{"formula": "the reaction N2H4* → NH2NH* + H* on Ru(0001) precovered with 5.9 CH3 per nm²", "case": "1.02 nm² cell", "xc": "harmonic transition-state theory on r²SCAN+rVV10//rev-vdW-DF2", "remark": "the same calculation in rev-vdW-DF2 missed its lab check on clean surfaces' barriers; any barrier to entering the layer is left out", "log10 of the reactive uptake coefficient at 300 °C, excluding site blocking by the layer": 0.0}
{"formula": "amorphous mixed oxide of indium, gallium and zinc in the atomic proportions 1:4:1", "case": "Ga atom (bonded to 5 O; 3.14 Å from the defect) at an O vacancy holding one H (charge -1; as H on metal; the missing O was bonded to 2 Ga and 1 Zn; nearest metals Ga at 1.3 Å, Ga at 1.7 Å, Zn at 2.1 Å, Ga at 3.0 Å and Ga at 3.5 Å)", "xc": "HSE06 on r²SCAN geometries", "remark": "such values missed their lab check; a learned potential made the glass; metals trap two of the electrons, and in HSE06 such forms are almost never as stable as charge +1", "⁷¹Ga quadrupolar coupling constant C_Q [MHz]": 14.7}
{"formula": "ZrSiO4", "sg": "I41/amd", "case": "Mn diffusing interstitially, path: the lowest for long-range travel along one line, charge +3", "xc": "HSE06 hybrid DFT", "remark": "the supercell may bias an open shell's anisotropy; not checked against measurements", "lowest eigenvalue of the saddle-point elastic dipole tensor relative to the orientation-averaged ground state (positive for lattice expansion) [eV]": -2.3, "ΔP_2 (ΔP_1 ≤ ΔP_2 ≤ ΔP_3), principal values of the saddle-point elastic dipole minus the orientation-averaged ground-state dipole, positive = expansive [eV]": 1.3, "maximum eigenvalue of the elastic dipole difference P_saddle − ⟨P_gs⟩, with ⟨ ⟩ the average over orientations (positive = expansive) [eV]": 3.2}
{"formula": "amorphous mixed oxide of indium, gallium and zinc in the atomic proportions 1:2:1", "case": "In atom (bonded to 6 O; 3.55 Å from the defect) at an O vacancy with one H 3.9 Å away (charge -1; as H on metal; the missing O was bonded to 1 In and 2 Ga; the metals nearest to the vacant site are In at 1.4 Å, Ga at 1.7 Å, Zn at 2.2 Å, Ga at 2.8 Å and Zn at 3.6 Å)", "xc": "r2SCAN meta-GGA", "remark": "such values missed their lab check, which had only other elements; a learned potential made the glass; metals trap two of the electrons, and in HSE06 such forms are almost never as stable as charge +1", "¹¹⁵In quadrupole coupling C_Q (eQV_zz/h) [MHz]": 240, "η (EFG)": 0.76}
{"formula": "BAs", "sg": "F-43m", "case": "in tension along [211], other stresses relaxed", "xc": "r2SCAN meta-GGA", "min. phonon freq. (15% tensile strain, small-supercell q-points, excl. Γ acoustic modes, imaginary if < 0) [THz]": 4.21}
{"formula": "polar orthorhombic (Pca21) HfO2 with La on 6.25% of the cation sites and compensating vacancies on 1.56% of the O sites", "case": "(001) film at -3% biaxial strain, one quasi-random Hf30La2O63 cell, uniform polarization reversal through the tetragonal structure", "xc": "r²SCAN+rVV10", "remark": "not checked against measurements; the tetragonal structure is distorted", "ferroelectric switching barrier [meV per formula unit]": 86.6, "energy offset of the reversed-polarization state from the starting state, without dopant migration [meV per formula unit]": 59.8, "spontaneous polarisation along c, taken as half the switched charge [μC/cm²]": 56.1}
{"formula": "monoclinic HfO2", "sg": "P21/c", "case": "(Cu_i–Al_Hf) defect complex, charge +1, spin 1/2, about C1 symmetry, nucleus: Cu with 5 O at 1.90 to 2.30 Å, 1 Al at 2.49 Å and 1 Hf at 2.69 Å, part of the defect and with the most spin", "xc": "DD-PBE0 on HSE06 geometries", "remark": "not checked against measurements", "⁶³Cu NQCC (eQV_zz/h) [MHz]": 49.6}
{"formula": "NH2O⁻ attack on a SiH(GeH3)(OH)-GeH3 cluster representing SiGe with Si–Ge bond rupture in aqueous medium", "case": "3 further explicit waters, etchant at 1 mol/L, an alternative to the lowest path found, associative path", "xc": "ωB97M-V/SMD//B3LYP-D4", "remark": "this method missed its lab check; ωB97M-V's barriers for Ge and SiGe are far above those from measured etch rates", "Gibbs free energy of activation ΔG‡ at 25 °C for the greatest climb from the reactants or any previously reached minimum [kJ/mol]": 49.0}